Computed values

Q: What does r²SCAN+D3(BJ) give for Bi_Se in S2Se2TaW (P-6m2) (1 in every 8 substituted)?
A: The cell length a is 3.307 angstrom, the cell length c is 12.82 angstrom, the doped-site bond distance d_avg, averaged over the 3 nearest neighbours is 2.916 angstrom and the per-atom volume change ΔV/V_0 is 1.513 %.

Q: What does LDA give for the AuNiSn (001) surface (I4/mmm) (6.3 Å thin film)?
A: The density of states N(E) averaged over approximately E_F ± 0.2 eV is 0.842 states/eV per atom.